Relaxed structures from a DFT study of Si on C's site at the C core of the Lomer edge dislocation in SiC (F-43m)

They can include metastable forms and reference structures, such as a clean host or a free molecule. Learned potentials proposed many of the starting structures, and made any amorphous part.

The defect in the dipole's cell (C279Si281), relaxed in r2SCAN:
560
Lattice="15.3561 -15.482 -1.5404 15.3562 15.482 1.5401 0 0 12.3218" pbc="T T T"
Si 15.316 -13.819 0.001
C 16.968 -12.727 0.001
C 13.919 -12.649 0.001
Si 18.819 -9.453 0
Si 15.744 -9.399 0
Si 12.736 -9.319 0
Si 9.729 -9.205 0
C 20.42 -8.369 0
C 14.274 -8.265 0
C 17.307 -8.309 0
C 8.188 -8.194 0
C 11.269 -8.206 0
Si 6.651 -5.162 0
Si 9.724 -5.162 0
Si 12.727 -5.072 0
Si 15.711 -4.99 0
Si 18.767 -4.951 0
Si 21.766 -5.02 0.001
Si 25.322 -5.021 0
C 8.188 -4.177 0
C 5.183 -4.059 0
C 11.192 -4.058 0
C 14.151 -3.905 0
C 17.182 -3.858 0
C 20.256 -3.795 0
C 26.832 -3.795 0
Si 23.544 -3.674 0
Si 7.038 -1.04 0
Si 9.337 -1.04 0
Si 4.179 -0.677 0
Si 12.196 -0.677 0
Si 1.13 -0.581 0
Si 15.246 -0.581 0
Si 18.348 -0.511 0
Si 28.74 -0.511 0
Si 21.533 -0.339 0
Si 25.555 -0.339 0
C 15.072 -14.904 1.541
Si 14.075 -11.561 1.541
Si 17.121 -11.635 1.541
C 18.754 -10.568 1.542
C 15.663 -10.49 1.541
C 12.677 -10.372 1.541
Si 8.188 -7.182 1.54
Si 11.271 -7.186 1.54
Si 14.282 -7.197 1.541
Si 17.314 -7.199 1.542
C 6.642 -6.176 1.54
C 9.733 -6.176 1.54
C 12.774 -6.118 1.54
C 15.78 -6.084 1.541
C 18.852 -6.083 1.542
Si 8.187 -3.175 1.54
Si 5.253 -3.017 1.54
Si 11.122 -3.016 1.541
Si 14.035 -2.821 1.541
Si 17.085 -2.756 1.541
Si 20.239 -2.662 1.546
Si 26.848 -2.663 1.546
C 6.772 -2.049 1.541
C 9.602 -2.049 1.541
C 3.933 -1.758 1.541
C 12.442 -1.758 1.541
C 15.457 -1.668 1.541
C 18.548 -1.606 1.542
C 28.54 -1.606 1.542
Si 6.235 1.433 1.541
Si 10.14 1.433 1.541
Si 3.048 1.596 1.541
Si 13.327 1.596 1.541
Si 16.416 1.663 1.541
Si 19.433 1.767 1.543
Si 27.655 1.767 1.543
Si 22.256 2.093 1.543
Si 24.832 2.093 1.543
C 8.187 2.405 1.541
C 4.779 2.652 1.541
C 11.596 2.652 1.541
C 14.764 2.755 1.541
C 17.812 2.833 1.541
C 20.7 3.052 1.541
C 26.388 3.052 1.541
C 23.544 3.33 1.541
Si 6.618 5.936 1.541
Si 9.758 5.935 1.541
Si 12.912 6.029 1.54
Si 15.988 6.082 1.54
Si 18.996 6.163 1.54
Si 22.003 6.277 1.54
C 8.188 7.098 1.541
C 11.311 7.113 1.541
C 14.424 7.172 1.54
C 17.458 7.216 1.54
C 20.462 7.276 1.54
Si 19.004 10.41 1.54
Si 12.965 10.53 1.541
Si 16.02 10.492 1.541
C 14.55 11.624 1.541
C 17.58 11.577 1.541
Si 20.409 -7.24 1.56
C 21.946 -6.093 1.572
C 21.722 -1.42 1.576
C 25.366 -1.42 1.576
Si 23.543 -2.337 1.74
Si 15.316 -13.818 3.082
C 16.968 -12.727 3.082
C 13.921 -12.646 3.083
Si 18.819 -9.456 3.087
Si 15.745 -9.398 3.082
Si 12.737 -9.318 3.081
Si 9.729 -9.203 3.081
C 20.417 -8.377 3.093
C 14.275 -8.265 3.081
C 17.309 -8.309 3.082
C 8.188 -8.193 3.081
C 11.27 -8.205 3.081
Si 6.65 -5.162 3.081
Si 9.725 -5.162 3.081
Si 12.733 -5.072 3.081
Si 15.728 -4.989 3.08
Si 18.815 -4.952 3.08
Si 21.959 -4.879 3.084
Si 25.128 -4.879 3.084
C 8.188 -4.177 3.081
C 5.179 -4.059 3.081
C 11.196 -4.059 3.081
C 14.162 -3.906 3.081
C 17.211 -3.86 3.08
C 20.334 -3.79 3.081
C 26.753 -3.791 3.081
C 23.544 -3.681 3.141
Si 7.038 -1.041 3.081
Si 9.337 -1.04 3.081
Si 4.179 -0.678 3.081
Si 12.196 -0.678 3.081
Si 1.129 -0.581 3.082
Si 15.246 -0.582 3.081
Si 18.346 -0.509 3.083
Si 28.742 -0.509 3.083
Si 21.511 -0.326 3.103
Si 25.576 -0.326 3.103
C 5.898 0.376 3.081
C 10.477 0.375 3.081
C 2.801 0.514 3.081
C 13.574 0.514 3.081
C 16.66 0.578 3.082
C 19.744 0.691 3.091
C 27.344 0.691 3.091
C 22.722 1.08 3.086
C 24.366 1.08 3.087
Si 8.188 3.572 3.082
Si 4.905 3.756 3.082
Si 11.47 3.756 3.082
Si 14.611 3.846 3.081
Si 17.657 3.92 3.082
Si 20.609 4.104 3.081
Si 26.479 4.104 3.082
Si 23.544 4.294 3.082
C 6.595 4.776 3.082
C 9.78 4.776 3.082
C 12.977 4.913 3.082
C 16.068 4.991 3.081
C 19.054 5.109 3.081
C 22.013 5.273 3.081
C 25.075 5.274 3.081
Si 11.322 8.242 3.1
Si 8.188 8.255 3.083
Si 14.417 8.283 3.082
Si 17.449 8.285 3.081
Si 20.461 8.296 3.081
C 9.785 9.389 3.112
C 12.879 9.399 3.082
C 15.952 9.398 3.081
C 18.957 9.364 3.08
Si 14.646 12.726 3.081
Si 17.696 12.661 3.081
C 16.274 13.814 3.081
C 15.069 -14.905 4.621
Si 14.077 -11.559 4.621
Si 17.121 -11.636 4.623
C 18.754 -10.57 4.625
C 15.665 -10.489 4.622
C 12.679 -10.371 4.621
Si 8.188 -7.182 4.621
Si 11.272 -7.185 4.621
Si 14.286 -7.196 4.621
Si 17.323 -7.195 4.621
Si 20.432 -7.211 4.622
Si 23.544 -7.212 4.621
C 6.641 -6.176 4.621
C 9.734 -6.176 4.621
C 12.777 -6.117 4.621
C 15.787 -6.083 4.621
C 18.865 -6.078 4.621
C 21.987 -6.04 4.622
Si 8.187 -3.175 4.621
Si 5.251 -3.017 4.621
Si 11.124 -3.017 4.621
Si 14.039 -2.822 4.621
Si 17.094 -2.758 4.621
Si 20.253 -2.663 4.623
Si 26.834 -2.663 4.623
C 6.772 -2.05 4.621
C 9.603 -2.05 4.621
C 3.931 -1.759 4.621
C 12.444 -1.759 4.621
C 15.462 -1.67 4.621
C 18.555 -1.609 4.621
C 28.532 -1.609 4.621
C 21.76 -1.469 4.626
C 25.327 -1.469 4.626
Si 6.235 1.433 4.621
Si 10.14 1.433 4.621
Si 3.048 1.596 4.622
Si 13.327 1.596 4.622
Si 16.416 1.663 4.622
Si 19.43 1.771 4.626
Si 27.658 1.771 4.626
Si 22.255 2.097 4.624
Si 24.833 2.097 4.625
C 8.187 2.405 4.622
C 4.779 2.652 4.622
C 11.596 2.651 4.622
C 14.763 2.755 4.622
C 17.811 2.835 4.623
C 20.699 3.055 4.623
C 26.389 3.055 4.623
C 23.544 3.333 4.624
Si 6.619 5.935 4.625
Si 9.756 5.935 4.625
Si 12.913 6.026 4.627
Si 15.987 6.083 4.622
Si 18.995 6.164 4.621
Si 22.002 6.278 4.621
C 8.188 7.099 4.625
C 11.314 7.105 4.633
C 14.422 7.172 4.623
C 17.457 7.217 4.621
C 20.461 7.277 4.621
Si 18.998 10.41 4.621
Si 12.916 10.53 4.62
Si 16.003 10.493 4.621
C 14.52 11.622 4.62
C 17.569 11.576 4.621
Si 23.544 -2.538 4.65
Si 15.315 -13.819 6.16
C 16.967 -12.729 6.161
C 13.921 -12.647 6.159
Si 15.747 -9.397 6.161
Si 18.825 -9.448 6.161
Si 12.738 -9.317 6.162
Si 9.73 -9.203 6.162
C 20.43 -8.359 6.161
C 14.277 -8.264 6.161
C 17.313 -8.306 6.161
C 8.188 -8.193 6.162
C 11.271 -8.205 6.162
Si 6.649 -5.161 6.161
Si 9.726 -5.161 6.161
Si 12.734 -5.071 6.161
Si 15.731 -4.989 6.161
Si 18.82 -4.95 6.161
Si 21.966 -4.882 6.161
Si 25.122 -4.882 6.161
C 8.188 -4.177 6.161
C 5.178 -4.059 6.161
C 11.196 -4.059 6.161
C 14.164 -3.906 6.161
C 17.214 -3.86 6.161
C 20.338 -3.791 6.161
C 26.75 -3.791 6.161
C 23.544 -3.694 6.161
Si 7.038 -1.041 6.161
Si 9.337 -1.041 6.161
Si 4.178 -0.679 6.161
Si 12.197 -0.678 6.161
Si 1.127 -0.583 6.161
Si 15.249 -0.583 6.161
Si 18.352 -0.512 6.161
Si 28.735 -0.512 6.161
Si 21.543 -0.354 6.161
Si 25.545 -0.354 6.161
C 5.897 0.375 6.161
C 10.478 0.374 6.161
C 2.799 0.513 6.161
C 13.576 0.513 6.161
C 16.663 0.577 6.161
C 19.755 0.682 6.161
C 27.333 0.682 6.161
C 22.724 1.076 6.161
C 24.364 1.076 6.161
Si 8.188 3.571 6.163
Si 4.905 3.756 6.163
Si 11.47 3.755 6.163
Si 14.611 3.846 6.163
Si 17.655 3.923 6.162
Si 20.609 4.107 6.161
Si 26.479 4.107 6.161
Si 23.544 4.298 6.161
C 6.595 4.775 6.163
C 9.78 4.775 6.163
C 12.977 4.912 6.165
C 16.066 4.993 6.162
C 19.053 5.111 6.162
C 22.012 5.276 6.161
C 25.075 5.276 6.161
Si 11.3 8.271 6.163
Si 14.408 8.287 6.161
Si 17.445 8.286 6.161
Si 20.459 8.297 6.161
C 9.745 9.442 6.162
C 12.866 9.404 6.161
C 15.945 9.399 6.161
C 18.954 9.364 6.161
Si 14.637 12.724 6.161
Si 17.692 12.66 6.161
C 16.269 13.812 6.161
C 15.071 -14.904 7.701
Si 14.075 -11.561 7.701
Si 17.12 -11.636 7.7
C 18.754 -10.57 7.698
C 15.664 -10.49 7.701
C 12.678 -10.372 7.701
Si 8.188 -7.182 7.702
Si 11.272 -7.185 7.702
Si 14.286 -7.196 7.702
Si 17.323 -7.195 7.702
Si 20.432 -7.211 7.7
Si 23.544 -7.212 7.701
C 6.641 -6.176 7.702
C 9.734 -6.176 7.702
C 12.777 -6.117 7.702
C 15.787 -6.083 7.702
C 18.865 -6.078 7.702
C 21.987 -6.04 7.701
Si 8.187 -3.175 7.701
Si 5.251 -3.017 7.701
Si 11.124 -3.017 7.701
Si 14.039 -2.822 7.701
Si 17.094 -2.758 7.701
Si 20.253 -2.663 7.7
Si 26.834 -2.663 7.7
Si 23.544 -2.538 7.672
C 6.772 -2.05 7.701
C 9.603 -2.05 7.701
C 3.931 -1.759 7.702
C 12.444 -1.759 7.701
C 15.462 -1.67 7.701
C 18.555 -1.609 7.701
C 28.532 -1.609 7.701
C 21.761 -1.469 7.696
C 25.327 -1.469 7.696
Si 6.235 1.432 7.701
Si 10.14 1.432 7.701
Si 3.048 1.595 7.701
Si 13.328 1.595 7.701
Si 16.416 1.663 7.701
Si 19.43 1.771 7.696
Si 27.658 1.771 7.696
Si 22.255 2.097 7.698
Si 24.832 2.097 7.698
C 8.187 2.403 7.701
C 11.596 2.65 7.701
C 4.779 2.65 7.701
C 14.765 2.753 7.701
C 17.811 2.835 7.699
C 20.699 3.055 7.7
C 26.388 3.055 7.7
C 23.544 3.333 7.699
Si 6.622 5.94 7.702
Si 9.754 5.94 7.701
Si 12.906 6.033 7.702
Si 15.984 6.085 7.702
Si 18.994 6.165 7.702
Si 22.002 6.279 7.702
C 8.188 7.105 7.702
C 11.301 7.122 7.702
C 14.418 7.175 7.702
C 17.455 7.218 7.702
C 20.46 7.277 7.702
Si 18.997 10.41 7.702
Si 12.911 10.532 7.702
Si 16 10.493 7.702
C 14.517 11.622 7.702
C 17.568 11.576 7.701
Si 15.316 -13.819 9.241
C 16.968 -12.728 9.241
C 13.919 -12.649 9.241
Si 18.818 -9.456 9.236
Si 15.744 -9.399 9.241
Si 12.736 -9.319 9.241
Si 9.729 -9.205 9.242
C 20.417 -8.377 9.23
C 14.274 -8.265 9.241
C 17.309 -8.31 9.24
C 8.188 -8.194 9.242
C 11.27 -8.206 9.242
Si 6.65 -5.161 9.242
Si 9.725 -5.161 9.242
Si 12.733 -5.071 9.242
Si 15.728 -4.989 9.242
Si 18.815 -4.952 9.242
Si 21.959 -4.879 9.239
Si 25.128 -4.879 9.239
C 8.188 -4.177 9.242
C 5.179 -4.059 9.242
C 11.196 -4.059 9.242
C 14.162 -3.906 9.242
C 17.211 -3.86 9.242
C 20.334 -3.791 9.241
C 26.753 -3.791 9.241
C 23.544 -3.682 9.181
Si 7.038 -1.041 9.241
Si 9.337 -1.04 9.241
Si 4.179 -0.678 9.242
Si 12.196 -0.678 9.242
Si 1.129 -0.582 9.241
Si 15.246 -0.582 9.241
Si 18.346 -0.509 9.239
Si 28.741 -0.509 9.239
Si 21.512 -0.327 9.219
Si 25.576 -0.326 9.219
C 5.898 0.375 9.242
C 10.477 0.375 9.242
C 2.8 0.514 9.242
C 13.575 0.514 9.241
C 16.66 0.578 9.241
C 19.744 0.691 9.231
C 27.344 0.691 9.231
C 22.722 1.08 9.236
C 24.366 1.08 9.236
Si 8.188 3.571 9.241
Si 4.905 3.756 9.24
Si 11.47 3.755 9.24
Si 14.611 3.845 9.24
Si 17.657 3.92 9.241
Si 20.609 4.104 9.241
Si 26.479 4.104 9.241
Si 23.544 4.294 9.241
C 6.595 4.775 9.24
C 9.78 4.775 9.24
C 12.977 4.911 9.238
C 16.068 4.991 9.241
C 19.054 5.109 9.241
C 22.013 5.273 9.241
C 25.075 5.274 9.241
Si 11.3 8.271 9.24
Si 14.408 8.287 9.242
Si 17.445 8.286 9.242
Si 20.459 8.297 9.242
C 9.745 9.442 9.241
C 12.866 9.404 9.242
C 15.945 9.399 9.242
C 18.954 9.364 9.242
Si 14.637 12.724 9.242
Si 17.692 12.66 9.242
C 16.269 13.812 9.242
Si 23.543 -2.338 10.583
C 21.723 -1.42 10.746
C 25.366 -1.42 10.746
C 15.071 -14.904 10.782
Si 14.074 -11.562 10.782
Si 17.12 -11.636 10.781
C 18.754 -10.569 10.78
C 15.663 -10.491 10.781
C 12.677 -10.373 10.782
Si 8.188 -7.182 10.782
Si 11.271 -7.186 10.782
Si 14.282 -7.197 10.781
Si 17.314 -7.199 10.78
Si 20.41 -7.24 10.763
C 6.642 -6.176 10.782
C 9.733 -6.176 10.782
C 12.774 -6.118 10.782
C 15.779 -6.084 10.782
C 18.852 -6.083 10.78
C 21.946 -6.093 10.751
Si 8.187 -3.175 10.782
Si 5.253 -3.017 10.782
Si 11.122 -3.016 10.782
Si 14.035 -2.821 10.782
Si 17.085 -2.756 10.781
Si 20.24 -2.663 10.776
Si 26.848 -2.663 10.776
C 6.772 -2.049 10.782
C 9.602 -2.049 10.782
C 3.933 -1.758 10.782
C 12.442 -1.758 10.782
C 15.458 -1.668 10.781
C 18.548 -1.606 10.781
C 28.539 -1.606 10.781
Si 6.235 1.433 10.782
Si 10.14 1.433 10.782
Si 3.048 1.596 10.782
Si 13.327 1.596 10.782
Si 16.416 1.663 10.781
Si 19.433 1.767 10.779
Si 27.655 1.767 10.779
Si 22.256 2.093 10.779
Si 24.832 2.093 10.779
C 8.187 2.405 10.782
C 4.779 2.651 10.781
C 11.596 2.651 10.781
C 14.764 2.754 10.781
C 17.812 2.833 10.781
C 20.7 3.052 10.781
C 26.388 3.052 10.781
C 23.544 3.33 10.781
Si 6.619 5.934 10.779
Si 9.756 5.934 10.779
Si 12.913 6.026 10.776
Si 15.987 6.083 10.781
Si 18.995 6.163 10.782
Si 22.002 6.277 10.782
C 8.188 7.099 10.778
C 11.314 7.105 10.77
C 14.423 7.172 10.78
C 17.457 7.217 10.781
C 20.461 7.276 10.782
Si 18.998 10.41 10.782
Si 12.916 10.53 10.783
Si 16.003 10.493 10.782
C 14.52 11.622 10.782
C 17.569 11.576 10.782
C 5.898 0.376 12.322
C 10.477 0.376 12.322
C 2.801 0.514 12.322
C 13.574 0.514 12.322
C 16.661 0.578 12.322
C 19.752 0.683 12.322
C 27.336 0.683 12.322
C 22.725 1.079 12.322
C 24.363 1.079 12.322
Si 8.188 3.572 12.322
Si 4.905 3.756 12.322
Si 11.47 3.756 12.322
Si 14.611 3.846 12.322
Si 17.657 3.919 12.322
Si 20.609 4.102 12.322
Si 26.478 4.103 12.322
Si 23.544 4.292 12.322
C 6.595 4.776 12.321
C 9.78 4.776 12.321
C 12.977 4.913 12.321
C 16.069 4.991 12.322
C 19.054 5.109 12.322
C 22.013 5.272 12.322
C 25.075 5.272 12.322
Si 11.322 8.242 12.303
Si 8.188 8.255 12.321
Si 14.417 8.283 12.321
Si 17.449 8.284 12.322
Si 20.461 8.296 12.322
C 9.785 9.389 12.291
C 12.879 9.399 12.321
C 15.952 9.398 12.322
C 18.957 9.364 12.322
Si 14.646 12.726 12.322
Si 17.696 12.661 12.322
C 16.274 13.814 12.322
